crystal, space group, theory, result
TiHfBa2S6, "P21/c, monoclinic", r2SCAN+rVV10, shear modulus μ 35 GPa; Young's modulus E 92 GPa
ThMn12-type Fe12Y, "I4/mmm, tetragonal", r2SCAN, energy of antiparallel relative to parallel spins with identical cell and atomic positions 205.8 meV per magnetic atom; shift in FM stabilisation energy relative to antiparallel order for each 1% of volume expansion 1.81 meV per magnetic atom; relative volume excess of the ferromagnetic state over the antiparallel spin state 1.45 %; ferromagnetic moment size normalised to that in the antiparallel configuration 1.07